First-principles data

formula & symmetry & system & theory & result \\
\hline
HfVS2Se2 & - & ultrathin sheet & r2SCAN+rVV10 & density of states N(E) averaged over approximately EF ± 0.4 eV 0.361 states/eV per atom; spin polarisation near the Fermi level 78.66 %; maximum site-projected spin moment 1.348 μB \\
SrLaAgSTe2 & Cmcm & - & HISS & calculated band gap 1.81 eV \\